Computed values

## InAl4Sb5 (Imm2)
r²SCAN results
remark: without LO-TO splitting
highest-frequency Γ mode without LO–TO splitting: 321 1/cm

## Ga₂In₂AsP₂Sb (P2, monoclinic)
r²SCAN results
remark: without LO-TO splitting
highest-frequency Γ mode without LO–TO splitting: 312 1/cm

## Zn₂Pt₂LaBa (P3̄m1, trigonal)
MACE-MPA-0 (machine-learned potential) results
C44: 22.82 GPa
Poisson's ratio from the Hill-averaged bulk and shear moduli: 0.361
longitudinal wave speed cL in a polycrystal: 3.103 km/s
polycrystalline shear wave velocity: 1.447 km/s
θD from elastic constants: 165.8 K

## GaAl4Sb5 (I-4)
r²SCAN results
lowest optical phonon frequency at Γ (imaginary shown as negative): 79.44 1/cm
mean phonon thermal conductivity κph at a temperature of 300 K: 40.06 W/(m K)
300 K lattice thermal conductivity (LTC) transverse to the c axis: 39.86 W/(m K)
κL,c(300 K): 40.46 W/(m K)
average κL at 300 K (isotopically pure): 40.98 W/(m K)

## Zn₃HgSe₂Te₂ (P3m1, trigonal), uniaxial [112̄0] strain of -1.5%
SevenNet-0+D3(BJ) (machine-learned potential) results
elastic strain energy: 0.627 meV atom⁻¹
uniaxial tensile stress (negative in compression): -0.493 GPa

## ilmenite-type cadmium metastannate, +1.5% strain along the [112̄0] axis, no transverse cell relaxation
r²SCAN results
static dielectric constant κ: 12.1

## cubic zinc peroxide
optPBE-vdW results
formation enthalpy: -0.95 eV atom⁻¹
measured: formation enthalpy -300 kJ/mol

## AuAlS2 (C2/c), +1.5% biaxial strain in the (001) plane, other dimensions held
DD-r²SCANH results
computed bandgap energy: 1.89 eV